Within DFT-r2SCAN, HfZrSi2O8 (space group I-4m2) is found to have a Hill shear modulus of 110.5 GPa, a Hill Young's modulus EH of 286.1 GPa, a C11 of 432.7 GPa, a C12 of 67.56 GPa and a C13 of 155.1 GPa.

Within MACE-MPA-0 (machine-learned potential), the hafnium zirconium tantalum nitride HfZrTaN3 (space group P-3m1, no. 164) is found to have a Hill shear modulus of 102.2 GPa, a Hill Young's modulus EH of 274.9 GPa, a C11 of 431.8 GPa, a C12 of 225.7 GPa, a C13 of 239.6 GPa and a C33 of 378.1 GPa.

L12 MnZn3 (space group Pm-3m, no. 221) was studied in DFT-r2SCAN (remark: not the ground state; doubtful), where its Hill shear modulus equals 44.02 GPa, its Hill Young's modulus EH equals 113.8 GPa, its C11 equals 121.5 GPa, its C12 equals 76.04 GPa, its C44 equals 68.44 GPa and its ν_VRH equals 0.292.

Within PET-OMat-S (machine-learned potential), the hafnium titanium vanadium oxide HfTiV2O8 (space group Pm, no. 6) is found to have a Hill shear modulus of 23.36 GPa and a Hill Young's modulus EH of 62.53 GPa.